[DFT (r2SCAN)] CeCd3P3 [P63/mmc]: electron density-of-states effective mass = 14 m₀, conduction-band effective DOS at 300 K = 1.3e+21 cm^-3, energy offset of the next same-spin conduction band = 0.00 eV, valence band DOS mass = 19 m₀, valence-band effective DOS at 300 K = 2.1e+21 cm^-3, energy separation to the next valence band of the same spin = 0.00 eV
[r2SCAN+rVV10] Ra3PuSe7 [Imm2]: electron density-of-states effective mass = 16 m₀, conduction-band effective DOS at 300 K = 1.6e+21 cm^-3, energy offset of the next same-spin conduction band = 0.07 eV, m_h = 1.8 m₀, valence band DOS mass = 1.9 m₀, valence-band effective DOS at 300 K = 6.7e+19 cm^-3
[r2SCAN+rVV10] C12H14BrCuN2 [#2]: electron density-of-states effective mass = 4.6 m₀, conduction-band effective DOS at 300 K = 2.5e+20 cm^-3, gap to the next-higher conduction band = 0.23 eV, valence band DOS mass = 20 m₀, valence-band effective DOS at 300 K = 2.2e+21 cm^-3, splitting of the top two valence bands = 0.00 eV
[r2SCAN+rVV10] Zn2AsAt [#122]: electron density-of-states effective mass = 0.088 m₀, conduction-band effective DOS at 300 K = 6.5e+17 cm^-3, gap to the next-higher conduction band = 1.00 eV, m_h = 0.52 m₀, valence band DOS mass = 1.3 m₀, valence-band effective DOS at 300 K = 3.7e+19 cm^-3
[r2SCAN+rVV10] C22H8F8 [#2]: electron density-of-states effective mass = 8.0 m₀, conduction-band effective DOS at 300 K = 5.7e+20 cm^-3, gap to the next-higher conduction band = 0.08 eV, m_h = 27 m₀, valence band DOS mass = 21 m₀, valence-band effective DOS at 300 K = 2.4e+21 cm^-3
[r2SCAN+U] rubidium copper manganese chloride (Rb3CuMn2Cl9) [#12]: electron density-of-states effective mass = 0.88 m₀, conduction-band effective DOS at 300 K = 2.1e+19 cm^-3, energy offset of the next same-spin conduction band = 3.55 eV, m_h = 1.6 m₀, valence band DOS mass = 3.5 m₀, valence-band effective DOS at 300 K = 1.6e+20 cm^-3
[DFT (r2SCAN)] Yb3P6O6N8 [#147]: electron density-of-states effective mass = 0.62 m₀, conduction-band effective DOS at 300 K = 1.2e+19 cm^-3, gap to the next-higher conduction band = 1.02 eV, valence band DOS mass = 37 m₀, valence-band effective DOS at 300 K = 5.7e+21 cm^-3, splitting of the top two valence bands = 0.03 eV
[r2SCAN+rVV10] Tl2SbCl5 [#5]: electron density-of-states effective mass = 3.8 m₀, conduction-band effective DOS at 300 K = 1.9e+20 cm^-3, gap to the next-higher conduction band = 1.06 eV, m_h = 1.4 m₀, valence band DOS mass = 3.3 m₀, valence-band effective DOS at 300 K = 1.5e+20 cm^-3
[r2SCAN+rVV10] C16H18S2 [#2]: electron density-of-states effective mass = 2.4 m₀, conduction-band effective DOS at 300 K = 9.4e+19 cm^-3, gap to the next-higher conduction band = 0.04 eV, m_h = 5.2 m₀, valence band DOS mass = 4.5 m₀, valence-band effective DOS at 300 K = 2.4e+20 cm^-3
[DFT (r2SCAN)] stillwellite-type SrBPO5: electron density-of-states effective mass = 0.50 m₀, conduction-band effective DOS at 300 K = 8.8e+18 cm^-3, gap to the next-higher conduction band = 1.43 eV, m_h = 1.6 m₀, valence band DOS mass = 2.8 m₀, valence-band effective DOS at 300 K = 1.2e+20 cm^-3
[r2SCAN+rVV10] Sr2AsI [#166]: electron density-of-states effective mass = 1.0 m₀, conduction-band effective DOS at 300 K = 2.6e+19 cm^-3, gap to the next-higher conduction band = 1.43 eV, m_h = 2.6 m₀, valence band DOS mass = 4.0 m₀, valence-band effective DOS at 300 K = 2e+20 cm^-3
[r2SCAN+rVV10] potassium sodium thallium chloride (K2NaTlCl6) [#14]: electron density-of-states effective mass = 0.98 m₀, conduction-band effective DOS at 300 K = 2.4e+19 cm^-3, gap to the next-higher conduction band = 0.32 eV, m_h = 7.5 m₀, valence band DOS mass = 8.9 m₀, valence-band effective DOS at 300 K = 6.7e+20 cm^-3
[r2SCAN+rVV10] C16H28Co2N2O22P4 [#2]: electron density-of-states effective mass = 6.1 m₀, conduction-band effective DOS at 300 K = 3.8e+20 cm^-3, energy offset of the next same-spin conduction band = 0.13 eV, valence band DOS mass = 29 m₀, valence-band effective DOS at 300 K = 3.9e+21 cm^-3, energy separation to the next valence band of the same spin = 0.02 eV
[r2SCAN+rVV10] C12H24Si3 [#43]: electron density-of-states effective mass = 5.0 m₀, conduction-band effective DOS at 300 K = 2.8e+20 cm^-3, gap to the next-higher conduction band = 0.00 eV, m_h = 10 m₀, valence band DOS mass = 9.5 m₀, valence-band effective DOS at 300 K = 7.3e+20 cm^-3
[r2SCAN+rVV10] cesium silver hafnium sulfide (CsAg3HfS4) [#215]: electron density-of-states effective mass = 0.34 m₀, conduction-band effective DOS at 300 K = 5e+18 cm^-3, gap to the next-higher conduction band = 1.45 eV, m_h = 0.98 m₀, valence band DOS mass = 2.4 m₀, valence-band effective DOS at 300 K = 9.5e+19 cm^-3
[r2SCAN+rVV10] SrZnAsBr [#166]: electron density-of-states effective mass = 0.46 m₀, conduction-band effective DOS at 300 K = 7.8e+18 cm^-3, gap to the next-higher conduction band = 1.01 eV, m_h = 0.81 m₀, valence band DOS mass = 2.1 m₀, valence-band effective DOS at 300 K = 7.4e+19 cm^-3